Crystal; Symmetry; Case; Method; Remark; Result
NpAs2; P4/nmm; (100) surface, 5.9 Å film; r2SCAN; -; "DOS near EF (about ±0.2 eV) 0.893 states/eV per atom; spin polarization near EF 21.29 %; max. atomic spin moment ms 3.546 μ_B"
BaPd2Al3; P6/mmm; Ni at the Pd position (Ni_Pd), substitution level 1/12; SCAN+rVV10; doubtful: it includes the strain energy of another functional's geometry; substitution energy E_sub 1.1 eV